{"compound": "Hf2Si2O5N2 in the amorphous state", "system": "one H2O molecule, at the TS, bottleneck of one cell, d(center–nearest atom) = 1.69 Å in the unperturbed host, guest–host d_min = 1.40 Å for H···O", "method": "r2SCAN+rVV10", "remark": "a learned potential made the glass; bonds of the glass change; for the intact gas, which may also react with the glass; the gas reacts beyond the saddle; a lower path may be missing", "harmonic wavenumber of the guest with the glass held still (highest mode) [cm-1]": 2440, "harmonic wavenumber of the guest with the glass held still (2nd highest mode) [cm-1]": 2080, "harmonic wavenumber of the guest with the glass held still (3rd highest mode) [cm-1]": 1550, "harmonic wavenumber of the guest with the glass held still (4th highest mode) [cm-1]": 1370, "harmonic wavenumber of the guest with the glass held still (5th highest mode) [cm-1]": 1210, "harmonic wavenumber of the guest with the glass held still (6th highest mode) [cm-1]": 870}
{"compound": "Na2Si2O5 in the amorphous state", "system": "one He atom, solute at rest in its lowest-energy site in one amorphous cell, centred 2.51 Å from the nearest atom of the solute-free host, minimum solute–host separation r(He–Na) = 2.54 Å", "method": "r2SCAN+rVV10", "remark": "a learned potential made the glass", "harmonic wavenumber of the guest with the glass held still (highest mode) [cm-1]": 190, "harmonic wavenumber of the guest with the glass held still (2nd highest mode) [cm-1]": 130, "harmonic wavenumber of the guest with the glass held still (3rd highest mode) [cm-1]": 80}
{"compound": "B-doped silica glass with B/Si = 4/15 (simulated as Si30B8O72)", "system": "one He atom, solute at rest in its lowest-energy site in one amorphous cell, centred 3.18 Å from the nearest atom of the solute-free host, minimum solute–host separation r(He–O) = 3.19 Å", "method": "r2SCAN+rVV10", "remark": "the glass is a bond-switching model", "harmonic wavenumber of the guest with the glass held still (highest mode) [cm-1]": 80}
{"compound": "La2Si2O7 in the amorphous state", "system": "one triplet O2 molecule, in one cell's bottleneck (nearest atom of the empty glass 1.75 Å from its center), at the TS, where the tightest contact is O···O at 2.45 Å", "method": "r2SCAN+rVV10", "remark": "a learned potential made the glass; bonds of the glass change; the search can miss sites where the gas takes an electron or reacts; the barrier is only a lower bound for its path; a lower path may be missing", "harmonic wavenumber of the guest with the glass held still (highest mode) [cm-1]": 1470, "harmonic wavenumber of the guest with the glass held still (2nd highest mode) [cm-1]": 300, "harmonic wavenumber of the guest with the glass held still (3rd highest mode) [cm-1]": 250, "harmonic wavenumber of the guest with the glass held still (4th highest mode) [cm-1]": 160, "harmonic wavenumber of the guest with the glass held still (5th highest mode) [cm-1]": 120}
{"compound": "silicon (amorphous, hydrogenated, 10 at.% H, cell formula H12Si108)", "system": "one Kr atom, at one cell's bottleneck, in a ring of 11 Si atoms, centred 0.69 Å from the nearest atom of the undisturbed glass, closest contact Kr to H 2.38 Å, at the transition state", "method": "r2SCAN+rVV10", "remark": "a learned potential made the glass", "harmonic wavenumber of the guest with the glass held still (highest mode) [cm-1]": 190, "harmonic wavenumber of the guest with the glass held still (2nd highest mode) [cm-1]": 130}
{"compound": "Y2O3 in the amorphous state", "system": "one N2 molecule, solute at rest in its lowest-energy site in one amorphous cell, centred 1.41 Å from the nearest atom of the solute-free host, minimum solute–host separation r(N–O) = 2.51 Å", "method": "r2SCAN+rVV10", "remark": "a learned potential made the glass; bonds of the glass change; counted from a lower form of the glass", "harmonic wavenumber of the guest with the glass held still (highest mode) [cm-1]": 2360, "harmonic wavenumber of the guest with the glass held still (2nd highest mode) [cm-1]": 300, "harmonic wavenumber of the guest with the glass held still (3rd highest mode) [cm-1]": 280, "harmonic wavenumber of the guest with the glass held still (4th highest mode) [cm-1]": 210, "harmonic wavenumber of the guest with the glass held still (5th highest mode) [cm-1]": 170, "harmonic wavenumber of the guest with the glass held still (6th highest mode) [cm-1]": 120}
{"compound": "amorphous Ta3N5", "system": "one He atom, at one cell's bottleneck, in a ring of 4 Ta and 4 N atoms, centred 1.82 Å from the nearest atom of the undisturbed glass, closest contact He to N 2.04 Å, at the transition state", "method": "r2SCAN+rVV10", "remark": "a learned potential made the glass", "harmonic wavenumber of the guest with the glass held still (highest mode) [cm-1]": 890, "harmonic wavenumber of the guest with the glass held still (2nd highest mode) [cm-1]": 380}
{"compound": "TiSi2O6 in the amorphous state", "system": "one He atom, at one cell's bottleneck, in a ring of 1 Ti, 7 Si and 8 O atoms, centred 1.73 Å from the nearest atom of the undisturbed glass, closest contact He to O 2.40 Å, at the transition state", "method": "r2SCAN+rVV10", "remark": "a learned potential made the glass", "harmonic wavenumber of the guest with the glass held still (highest mode) [cm-1]": 390, "harmonic wavenumber of the guest with the glass held still (2nd highest mode) [cm-1]": 290}
{"compound": "Zr2Al2O7 in the amorphous state", "system": "one N2 molecule, solute at rest in its lowest-energy site in one amorphous cell, centred 1.81 Å from the nearest atom of the solute-free host, minimum solute–host separation r(N–O) = 2.40 Å", "method": "r2SCAN+rVV10", "remark": "a learned potential made the glass; bonds of the glass change; for the intact gas, which may also react with the glass", "harmonic wavenumber of the guest with the glass held still (highest mode) [cm-1]": 2420, "harmonic wavenumber of the guest with the glass held still (2nd highest mode) [cm-1]": 340, "harmonic wavenumber of the guest with the glass held still (3rd highest mode) [cm-1]": 290, "harmonic wavenumber of the guest with the glass held still (4th highest mode) [cm-1]": 250, "harmonic wavenumber of the guest with the glass held still (5th highest mode) [cm-1]": 200, "harmonic wavenumber of the guest with the glass held still (6th highest mode) [cm-1]": 160}
{"compound": "amorphous SiOₓ with x = 1.75 (modelled as Si40O70)", "system": "one He atom, at one cell's bottleneck, in a ring of 8 Si and 7 O atoms, centred 2.25 Å from the nearest atom of the undisturbed glass, closest contact He to O 2.35 Å, at the transition state", "method": "r2SCAN+rVV10", "remark": "the glass is a bond-switching model", "harmonic wavenumber of the guest with the glass held still (highest mode) [cm-1]": 390, "harmonic wavenumber of the guest with the glass held still (2nd highest mode) [cm-1]": 350}
{"compound": "GeSe2 in the amorphous state", "system": "one Kr atom, solute at rest in its lowest-energy site in one amorphous cell, centred 1.89 Å from the nearest atom of the solute-free host, minimum solute–host separation r(Kr–Se) = 3.53 Å", "method": "r2SCAN+rVV10", "remark": "a learned potential made the glass; counted from a lower form of the glass", "harmonic wavenumber of the guest with the glass held still (highest mode) [cm-1]": 70, "harmonic wavenumber of the guest with the glass held still (2nd highest mode) [cm-1]": 50, "harmonic wavenumber of the guest with the glass held still (3rd highest mode) [cm-1]": 30}
{"compound": "MgSiO3 in the amorphous state", "system": "one triplet O2 molecule, at one cell's bottleneck, in a ring of 2 Mg, 4 Si and 6 O atoms, centred 1.97 Å from the nearest atom of the undisturbed glass, closest contact O to O 2.25 Å, at the transition state", "method": "r2SCAN+rVV10", "remark": "a learned potential made the glass; bonds of the glass change; the search can miss sites where the gas takes an electron or reacts; a lower path may be missing", "harmonic wavenumber of the guest with the glass held still (highest mode) [cm-1]": 1490, "harmonic wavenumber of the guest with the glass held still (2nd highest mode) [cm-1]": 400, "harmonic wavenumber of the guest with the glass held still (3rd highest mode) [cm-1]": 310, "harmonic wavenumber of the guest with the glass held still (4th highest mode) [cm-1]": 220, "harmonic wavenumber of the guest with the glass held still (5th highest mode) [cm-1]": 150}